DFT results

* NbTaSc2O8 (C2, monoclinic): MACE-MPA-0 (machine-learned potential) Voigt–Reuss–Hill shear modulus 44.21 GPa, Hill-averaged Young's modulus 120.4 GPa, maximum phonon frequency at Γ (simulation cell) 784.8 cm^-1, ΔH_mix relative to ScTaO4 (C2/c) and ScNbO4 (C2/c) -0.564 meV atom⁻¹, VRH Poisson's ratio 0.362, polycrystalline longitudinal sound velocity 5.851 km s⁻¹